IrK$_4$LiSn$_9$ (I4mm, #107) by r2SCAN+rVV10 → mean surface energy of the equilibrium shape 0.20 J/m², flatness of the equilibrium shape 1, formation energy of a 5 nm particle -0.207 eV per atom
Ca$_6$KO$_8$ (P2$_1$/c, #14) by r2SCAN+U → mean surface energy of the equilibrium shape 0.27 J/m², share of the equilibrium shape on its main form of face 69 %, flatness of the equilibrium shape 4.46, elongation of the equilibrium shape 1.03, sphericity of the equilibrium shape 0.62, formation energy of a 5 nm particle -2.741 eV per atom
S$_3$Se$_2$Ta$_{11}$ (C2/m, #12) by r2SCAN+rVV10 → mean surface energy of the equilibrium shape 0.83 J/m², share of the equilibrium shape on its main form of face 69 %, flatness of the equilibrium shape 5.14, elongation of the equilibrium shape 1.03, sphericity of the equilibrium shape 0.61, formation energy of a 5 nm particle -0.367 eV per atom
inverse perovskite Ba$_3$OPb by r2SCAN+rVV10 → mean surface energy of the equilibrium shape 0.66 J/m², share of the equilibrium shape on its main form of face 50 %, flatness of the equilibrium shape 1, elongation of the equilibrium shape 1, sphericity of the equilibrium shape 0.97, formation energy of a 5 nm particle -1.480 eV per atom
Ta14InGa3SnC10 (P3m1) by r2SCAN → mean surface energy of the equilibrium shape 1.19 J/m², share of the equilibrium shape on its main form of face 62 %, flatness of the equilibrium shape 2.98, elongation of the equilibrium shape 1, sphericity of the equilibrium shape 0.72, formation energy of a 5 nm particle -0.434 eV per atom
HgLi$_2$SiTe$_4$ (I$\bar{4}$2m, #121), face: (0 0 1) by r2SCAN+rVV10 (remark: with most of the surface rearranged) → mean surface energy of the equilibrium shape 0.34 J/m², share of the equilibrium shape on its main form of face 66 %, flatness of the equilibrium shape 1.27, elongation of the equilibrium shape 1, sphericity of the equilibrium shape 0.90, formation energy of a 5 nm particle -0.430 eV per atom
Hg$_5$Os$_3$Re$_2$Ti$_6$ (Pmmm, #47) by r2SCAN+rVV10 → mean surface energy of the equilibrium shape 1.10 J/m², share of the equilibrium shape on its main form of face 66 %, flatness of the equilibrium shape 3.78, elongation of the equilibrium shape 1.01, sphericity of the equilibrium shape 0.69, formation energy of a 5 nm particle -0.207 eV per atom
In (I-43d) by r2SCAN+rVV10 → mean surface energy of the equilibrium shape 0.58 J/m², flatness of the equilibrium shape 1, elongation of the equilibrium shape 1, sphericity of the equilibrium shape 0.96, formation energy of a 5 nm particle 0.115 eV per atom [experiment: In (I4/mmm): mean surface energy = 0.674 J/m² (high temperature, near melting point)]